Compound & Space group & System & Method & Result \\
\hline
CsCdP & P63/mmc & - & HSE06 & V/N 32.9 A^3/atom \\
KLaS2 & P63/mmc & - & r2SCAN+rVV10 & D$_{calc}$ 3.49 g cm⁻³; formation energy ΔE$_{cp}$ relative to the most competing phases 10 meV/atom; cohesion energy 5.02 eV/atom \\
orthorhombic CdPtO$_3$ & Cmcm & - & r2SCAN & D$_{calc}$ 10.40 g cm⁻³; formation energy ΔE$_{cp}$ relative to the most competing phases 47 meV/atom; cohesion energy 3.96 eV/atom \\
tetragonal Na$_2$PdH$_4$ & I4/mmm & - & r2SCAN+rVV10 & enthalpy of formation -0.30 eV/atom \\
tetragonal PtAu$_2$Al$_6$ & I4/mmm & - & r2SCAN & smallest principal plasma frequency ħω_p 7.49 eV; solar-weighted absorptance of a planar surface 23 %; localized surface plasmon resonance quality factor −ε$_1$/ε$_2$ at 633 nm 4.04; 633 nm reflectivity 88 %; luminous transmittance in daylight (10 nm film) 70 %; ΔR between polarizations at 633 nm 1 points \\
half-Heusler lithium zinc antimonide & - & - & r2SCAN & ε$_∞$ 14.78; lowest optical phonon frequency ω$_{opt}$(Γ) 177 1/cm; highest zone-centre phonon wavenumber with the longitudinal-optical (LO) correction 266 1/cm \\
Na2TlScO4 & P2/c & temperature: 300 & Boltzmann equation in PET-MAD, on a structure that the potential relaxed and DFT didn't & off-diagonal share of the lattice thermal conductivity at 300 K in an MLIP-based BTE calculation 18 %; 4-phonon scattering normalised by total scattering for heat-transporting modes at 300 K (phonon Boltzmann equation, MLFF) 10 %; thermal-conductivity-weighted median phonon mean free path at 300 K from the BTE with a machine-learning interatomic potential 15.9 nm \\
orthorhombic RbCu$_2$VS$_4$ & Ama2 & - & r2SCAN+rVV10 & main component V$_{zz}$ of the copper EFG tensor -1.89 10²¹ V/m²; η$_Q$(Cu) 0.19; zero-field ⁶³Cu NQR line frequency 5.07 MHz; ⁶³Cu quadrupole coupling constant 10.08 MHz \\
monoclinic Sb$_2$As$_2$Se$_5$I$_2$ & P2 & - & r2SCAN+rVV10 & V/N 31.4 A^3/atom \\
Rb2TiO3 & Cmcm & - & HSE06 & calculated band gap 5.23 eV \\
ThRh2Si2 & I4/mmm & - & PBEsol & D$_{calc}$ 9.82 g cm⁻³; D(E$_F$) 0.55 per eV per atom \\
cubic HgGe$_3$Te$_4$ & Pm$\bar{3}$m & - & r2SCAN+rVV10 & solar-weighted absorptance of a planar surface 24 %; localized surface plasmon resonance quality factor −ε$_1$/ε$_2$ at 633 nm 0.71; 633 nm reflectivity 76 %; luminous transmittance in daylight (10 nm film) 11 %; ΔR between polarizations at 633 nm 0 points; avg. imaginary dielectric constant from band-to-band transitions (800–2500 nm) 84.0 \\